At the WC level, orthorhombic LaTaO4 (Cmc21) (remark: doubtful: it includes the strain energy of another functional's geometry) shows a structural energy difference relative to the Pbca form of -12.80 meV/atom.